Simulation summary

Calculations on the Y_i defect in YBiO3 (R3c) with r2SCAN with HSE06 band edges yield a transition level above valence band (+3/+2) of 2.69 eV, a transition level below conduction band (+3/+2) of 1.61 eV, a transition level above valence band (+2/+1) of 2.80 eV and a transition level below conduction band (+2/+1) of 1.50 eV.
With hybrid DFT (HSE06), we obtain for the random-alloy phase of (La0.1Bi0.9)2Sn2O7 (Fd-3m) (remark: The cell didn't keep the structure that is given, since the atoms of one kind of site moved 0.35 Å together, so its values are those of a distorted form) a computed band gap of 4.04 eV.
With r2SCAN+rVV10, we obtain for WTe2 (tungsten ditelluride) (P-6m2) a layer electron affinity of 3.69 eV, a layer thickness between outermost nuclei of 3.60 Å, a layer strain when freed of 0.0 %, a layer spacing in the crystal of 7.84 Å and a shortest contact between layers of 4.24 Å.
Calculations on the Sr2Cu3O4Cl2(103) surface (I4/mmm) (terminated by a half layer of Cu, with O2Cl beneath) with DFT (r2SCAN) yield a tensile surface stress averaged over directions of 0.3 N/m.
With DFT (r2SCAN), we obtain for NiIr2F9 (P321) a site moments (Ni) of 1.72 μB and a site moments (Ir) of 0.27 μB.
With CCSD(T) embedded in RPA+, we obtain for interstitial nickel diffusion in anatase titanium dioxide (+2 charge state, unpaired electrons: 2) (remark: this method missed its lab check) a migration barrier (in all three dimensions) of 0.70 eV.
Calculations on the V_Cu defect in Cu3POSe3 (Cm) (site 4b at 0.17 0.28 0.59, in the growth that favours it most) with r2SCAN with HSE06 band edges yield a formation energy with Fermi level at valence band top (charge 0) of 0.03 eV and a formation energy with Fermi level at valence band top (charge -1) of 0.09 eV.
With r2SCAN+rVV10, we obtain for the Ba2Ge2Te5(100) surface (Pna21) (Te-terminated, with Ge and Te beneath, from the bulk band edges) an ionization potential of 5.04 eV.
With DFT (r2SCAN), we obtain for the (001) surface of Ca2Pd2Al (C2/c) (ending in half a plane of Al over Ca) a work function of 3.10 eV.
With DFT (r2SCAN), we obtain for the LaNiBi(110) surface (F-43m) (LaNiBi-terminated, with LaNiBi beneath, from the bulk band edges) an ionization potential of 3.47 eV.
With hybrid DFT (HSE06), we obtain for the V_F defect in SrCuTeF (P4/nmm) a transition level above valence band (+1/0) of 1.20 eV, a transition level below conduction band (+1/0) of 1.34 eV, a transition level above valence band (0/-1) of 2.33 eV and a transition level below conduction band (0/-1) of 0.21 eV.
With DFT (r2SCAN), we obtain for the (103) surface of SrCu2(BO3)2 (SCBO) (I-42m) (O-terminated, with Cu beneath, from the bulk band edges) an ionization potential of 4.61 eV.
With DFT (r2SCAN), we obtain for the (010) surface of La2W3O12 (C2/c) (ending in 4 O over 2 O) a tensile surface stress averaged over directions of 0.6 N/m.
With r2SCAN with HSE06 band edges, we obtain for the V_B defect in HoMoB4 (Pbam) (site 4h at 0.21 0.81 0.5) (remark: further charges may be stable; 4f levels left out) a transition level above valence band (+1/0) of 0.27 eV and a transition level below conduction band (+1/0) of 0.23 eV.
Calculations on the (10-10) surface of La3FeInS7 (P63) (ending in S over S and La) with DFT (r2SCAN) yield an outer atoms move out from slab middle (S) of -0.33 Å.
With hybrid DFT (HSE06), we obtain for the Fe_i defect in zinc-blende cadmium sulphide (F-43m) (remark: further charges may be stable) an emission width at 300 K (hole capture at charge +1) of 0.54 eV.
Calculations on the ZrVSi(101) surface (P4/nmm) (Zr-terminated, with Zr beneath) with DFT (r2SCAN) yield a work function of 3.42 eV.
With r2SCAN+rVV10 with HSE06 band edges, we obtain for the Al_Zr defect in ordered ZrSe0.5S1.5 (C2/m) (site 4i at 0.25 0 0.12, in the growth that favours it most) (remark: further charges may be stable) a formation energy with Fermi level in mid gap of 1.09 eV.
Calculations on the MnPd2O6(0001) surface (P-31m) (terminated by 3 O, with MnPd2 beneath, from the bulk band edges) with hybrid DFT (HSE06) yield an electron affinity of 6.35 eV.
With r2SCAN with HSE06 band edges, we obtain for the V_Cd defect in AgCd2GaS4 (I-42m) (remark: further charges may be stable) a transition level above valence band (+2/0) of 0.38 eV, a transition level below conduction band (+2/0) of 1.72 eV, a transition level above valence band (0/-1) of 0.41 eV, a transition level below conduction band (0/-1) of 1.69 eV, a transition level above valence band (-1/-2) of 1.01 eV and a transition level below conduction band (-1/-2) of 1.09 eV.
With DFT (r2SCAN), we obtain for the V_Fe^0 defect in CaFeIrSi2 (I-4m2) (Fe-rich) a defect formation energy of 1.15 eV.
With r2SCAN with HSE06 band edges, we obtain for the K_i defect in K3P6N11 (P4132) a zero phonon line (hole capture at charge 0) of 4.96 eV, a relaxation energy (hole capture at charge 0) of 0.35 eV, an emission peak if radiative (hole capture at charge 0) of 4.61 eV and an emission width at 300 K (hole capture at charge 0) of 0.32 eV.
With r2SCAN+U, we obtain for the ilmenite-type manganese metastannate(01-12) surface (R-3) (O-terminated, with O and Mn beneath) a computed gap at face of 1.21 eV.
Calculations on the Zn2Fe2OTe3(001) surface (P-4m2) (terminated by a half layer of Te, with Zn beneath, from the bulk band edges) with DFT (r2SCAN) yield an electron affinity of 4.34 eV.